Co8Ir4NiPt (C2); vdW-DF2; calculated electronic band gap: 0.00 eV
Au4MgYZn2(11-20) slab (R-3m), 6.7 Å film; DFT (r2SCAN); nearest-neighbor distance averaged over all atoms: 2.707 Å; distance between the top and bottom atomic planes of the slab: 5.000 Å; min. internuclear distance: 2.649 Å
Mg2NiO4 (Imma), Co substituting for Ni, 1 in 8; DFT (PBEsol) (remark: doubtful); ΔE_sub: -0.71 eV
Ca4Cu3AgTe4F4 (I-42m); DFT (PBEsol); effective mass of electrons: 0.23 mₑ
HfV6Sn6 (P6/mmm), (10-11) surface, 4.1 Å film; optB88-vdW; calculated electronic band gap: 0.00 eV
CdHg2SeTe2(100) slab (Cmc21), 13.5 Å film; PET-OMAD-S+D3(BJ) (machine-learned potential); surface energy per unit area: 0.36 J/m^2
Ir2PdSi2 (P4/mbm); HSE12; electronic density of states near the Fermi level (within about 0.4 eV): 0.237 states/eV per atom
Ta6NbN7 (Pm), Hf substituting for Ta (site 2 of 3), 1 in 12; hybrid DFT (HSE06); ΔE_sub: 0.10 eV
BiCaIO2 (Cmcm), F on the O site (FO), 1 in 12; SevenNet-0 (machine-learned potential); ΔE_sub: -0.76 eV
GaSbTa6 (Pm-3), neutral vacant Ga site (VGa), 32-atom cell; r²SCAN+SOC; electronic density of states near the Fermi level (within about 0.4 eV): 0.961 states/eV per atom
Ga2IrZr (Cmcm), neutral Ga-on-Ir antisite defect (GaIr), 32-atom cell; HISS; electronic density of states near the Fermi level (within about 0.4 eV): 0.207 states/eV per atom
BaO12Sr3Zr4 (Pm), Nb on the Zr site (NbZr) (site 1 of 2), 1 in 8; hybrid DFT (HSE06); calculated maximum bandgap in the neighbourhood of the Fermi energy: 4.567 eV; calculated occupied-unoccupied gap: 0.000 eV